Simulation summary

According to rev-vdW-DF2 with HSE06 band edges, Ca substituting for Ti in rutile titanium dioxide (Δμ$_i$ = 0 for all elements, relative to the elemental phases) (remark: not checked against measurements) has a defect formation energy E^f for a mid-gap Fermi level of 2.93 eV and a most stable charge state with the Fermi level at midgap of -2 e.
At the DFT-HSE06 level, Mg substituting for Si in beta-silicon nitride (Δμ$_i$ = 0 for all elements, relative to the elemental phases) (remark: not checked against measurements) shows a defect formation energy E^f for a mid-gap Fermi level of 1.75 eV, a most stable charge state with the Fermi level at midgap of -2 e, a formation energy (charge -1, Fermi level at VBM) of 6.11 eV and a formation energy (charge -2, Fermi level at VBM) of 7.52 eV.
At the DFT-HSE06 level, La on Ti's site in tetragonal BaTiO3 (space group P4mm) (with the pure elements as reservoirs) (remark: the perfect host is probably unstable at 0 K; a hybrid suits this metal reservoir poorly; not checked against measurements) shows a defect formation energy E^f for a mid-gap Fermi level of 2.50 eV, a most stable charge state with the Fermi level at midgap of -1 e, a formation energy (charge 0, Fermi level at VBM) of 3.83 eV and a formation energy (charge -1, Fermi level at VBM) of 4.18 eV.
At the rev-vdW-DF2 with HSE06 band edges level, Mo in an interstitial position in 4H-silicon carbide (Δμ$_i$ = 0 for all elements, relative to the elemental phases) (remark: a lower state may be missing; not checked against measurements) shows a defect formation energy E^f for a mid-gap Fermi level of 8.24 eV and a most stable charge state with the Fermi level at midgap of 1 e.
At the rev-vdW-DF2 with HSE06 band edges level, B substituting for O in t-hafnium oxide (Δμ$_i$ = 0 for all elements, relative to the elemental phases) (remark: an unsure finite-size correction; not checked against measurements) shows a defect formation energy E^f for a mid-gap Fermi level of 2.21 eV and a most stable charge state with the Fermi level at midgap of 5 e.
At the rev-vdW-DF2 with HSE06 band edges level, As in an interstitial position in c-boron phosphide (Δμ$_i$ = 0 for all elements, relative to the elemental phases) (remark: a lower state may be missing; not converged with the cell's size; not checked against measurements) shows a defect formation energy E^f for a mid-gap Fermi level of 9.09 eV and a most stable charge state with the Fermi level at midgap of 0.00 e.
At the r²SCAN with HSE06 band edges level, As substituting for Zn in MgZnO$_2$ (space group Pmc2$_1$) (ordered structure, atoms exchanged with the bulk elements) (remark: not checked against measurements) shows a defect formation energy E^f for a mid-gap Fermi level of 2.23 eV and a most stable charge state with the Fermi level at midgap of 1 e.
At the DFT-HSE06 level, Cu substituting for B in h-boron nitride (space group P6$_3$/mmc) (Δμ$_i$ = 0 for all elements, relative to the elemental phases) (remark: not checked against measurements) shows a defect formation energy E^f for a mid-gap Fermi level of 7.88 eV, a most stable charge state with the Fermi level at midgap of 0.00 e, a formation energy (charge +1, Fermi level at VBM) of 7.73 eV, a formation energy (charge 0, Fermi level at VBM) of 7.88 eV, a formation energy (charge -1, Fermi level at VBM) of 10.68 eV and a formation energy (charge -2, Fermi level at VBM) of 15.17 eV.
According to DFT-HSE06, Ti substituting for Ga in GaAl$_7$N$_8$ (space group Cm) (ordered structure, atoms exchanged with the bulk elements) (remark: a hybrid suits this metal reservoir poorly; not checked against measurements) has a defect formation energy E^f for a mid-gap Fermi level of -1.66 eV, a most stable charge state with the Fermi level at midgap of 1 e, a formation energy (charge +1, Fermi level at VBM) of -4.27 eV, a formation energy (charge 0, Fermi level at VBM) of -0.75 eV and a formation energy (charge -1, Fermi level at VBM) of 4.16 eV.
According to rev-vdW-DF2 with HSE06 band edges, Ta on Al's site in AlSb (space group F-43m) (with the pure elements as reservoirs) (remark: not checked against measurements) has a defect formation energy E^f for a mid-gap Fermi level of 3.29 eV and a most stable charge state with the Fermi level at midgap of 0.00 e.
According to r²SCAN with HSE06 band edges, Au substituting for Ga in gallium nitride (Δμ$_i$ = 0 for all elements, relative to the elemental phases) (remark: not checked against measurements) has a defect formation energy E^f for a mid-gap Fermi level of 6.47 eV and a most stable charge state with the Fermi level at midgap of 0.00 e.
According to rev-vdW-DF2 with HSE06 band edges, Cl substituting for Te in 2H-molybdenum ditelluride (space group P6$_3$/mmc) (Δμ$_i$ = 0 for all elements, relative to the elemental phases) (remark: not checked against measurements) has a defect formation energy E^f for a mid-gap Fermi level of -0.28 eV and a most stable charge state with the Fermi level at midgap of 1 e.
At the DFT-HSE06 level, Cr substituting for Sc in ScAl$_7$N$_8$ (space group Cm) (ordered structure, atoms exchanged with the bulk elements) (remark: a hybrid suits this metal reservoir poorly; not checked against measurements) shows a defect formation energy E^f for a mid-gap Fermi level of 2.84 eV, a most stable charge state with the Fermi level at midgap of 1 e, a formation energy (charge +2, Fermi level at VBM) of -0.30 eV, a formation energy (charge +1, Fermi level at VBM) of 0.15 eV, a formation energy (charge 0, Fermi level at VBM) of 2.95 eV and a formation energy (charge -1, Fermi level at VBM) of 6.78 eV.
At the r²SCAN+rVV10 with HSE06 band edges level, Na on Sb's site in rhombohedral Sb2Te3 (space group R-3m) (with the pure elements as reservoirs) (remark: an unsure finite-size correction; not checked against measurements) shows a defect formation energy E^f for a mid-gap Fermi level of -1.72 eV and a most stable charge state with the Fermi level at midgap of -2 e.
According to DFT-HSE06, C substituting for As in alpha-arsenic telluride (4i lattice site bonded to 3 Te, mean bond length 2.67 Å, formation energies referenced to the elements in their standard phases) (remark: a lower state may be missing; not checked against measurements) has a defect formation energy E^f for a mid-gap Fermi level of 3.65 eV, a most stable charge state with the Fermi level at midgap of 1 e, a formation energy (charge +1, Fermi level at VBM) of 3.26 eV and a formation energy (charge 0, Fermi level at VBM) of 3.73 eV.
At the DFT-HSE06 level, C in an interstitial position in germanium (Δμ$_i$ = 0 for all elements, relative to the elemental phases) (remark: an unsure finite-size correction; a lower state may be missing; not checked against measurements) shows a defect formation energy E^f for a mid-gap Fermi level of 4.99 eV, a most stable charge state with the Fermi level at midgap of 0.00 e, a formation energy (charge +1, Fermi level at VBM) of 4.64 eV, a formation energy (charge 0, Fermi level at VBM) of 4.99 eV and a formation energy (charge -1, Fermi level at VBM) of 5.49 eV.
At the rev-vdW-DF2 with HSE06 band edges level, Er substituting for In in indium arsenide (Δμ$_i$ = 0 for all elements, relative to the elemental phases) (remark: the guest's 4f shell is frozen; not checked against measurements) shows a defect formation energy E^f for a mid-gap Fermi level of -0.98 eV and a most stable charge state with the Fermi level at midgap of 0.00 e.
According to DFT-HSE06, Zn substituting for Ta in ferroelectric lithium tantalate (Δμ$_i$ = 0 for all elements, relative to the elemental phases) (remark: a hybrid suits this metal reservoir poorly; not checked against measurements) has a defect formation energy E^f for a mid-gap Fermi level of 8.05 eV, a most stable charge state with the Fermi level at midgap of -3 e and a formation energy (charge -3, Fermi level at VBM) of 16.28 eV.
According to rev-vdW-DF2 with HSE06 band edges, Na on Pb's site in tetragonal PbTiO3 (space group P4mm) (with the pure elements as reservoirs) (remark: not checked against measurements) has a defect formation energy E^f for a mid-gap Fermi level of -1.10 eV and a most stable charge state with the Fermi level at midgap of -1 e.
According to DFT-HSE06, Fe substituting for Mg in sellaite (magnesium fluoride) (Δμ$_i$ = 0 for all elements, relative to the elemental phases) (remark: a hybrid suits this metal reservoir poorly; not checked against measurements) has a defect formation energy E^f for a mid-gap Fermi level of 3.31 eV, a most stable charge state with the Fermi level at midgap of 0.00 e, a formation energy (charge +1, Fermi level at VBM) of -0.97 eV, a formation energy (charge 0, Fermi level at VBM) of 3.31 eV and a formation energy (charge -1, Fermi level at VBM) of 12.45 eV.
At the DFT-HSE06 level, B on Te's site in alpha-GeTe (space group R3m) (with the pure elements as reservoirs) (remark: not checked against measurements) shows a defect formation energy E^f for a mid-gap Fermi level of 2.33 eV, a most stable charge state with the Fermi level at midgap of -3 e and a formation energy (charge -3, Fermi level at VBM) of 3.41 eV.
According to DFT-HSE06, H in an interstitial position in cubic yttrium oxide (Δμ$_i$ = 0 for all elements, relative to the elemental phases) (remark: a lower state may be missing; not checked against measurements) has a defect formation energy E^f for a mid-gap Fermi level of 0.00 eV, a most stable charge state with the Fermi level at midgap of 1 e, a formation energy (charge +1, Fermi level at VBM) of -2.83 eV and a formation energy (charge -1, Fermi level at VBM) of 4.14 eV.
At the rev-vdW-DF2 with HSE06 band edges level, Sb substituting for Zr in HZO (space group P2$_1$) (ordered structure, atoms exchanged with the bulk elements) (remark: not checked against measurements) shows a defect formation energy E^f for a mid-gap Fermi level of 7.33 eV and a most stable charge state with the Fermi level at midgap of 1 e.
According to rev-vdW-DF2 with HSE06 band edges, Co on In's site in zinc-blende InP (space group F-43m) (with the pure elements as reservoirs) (remark: not checked against measurements) has a defect formation energy E^f for a mid-gap Fermi level of 1.32 eV and a most stable charge state with the Fermi level at midgap of -1 e.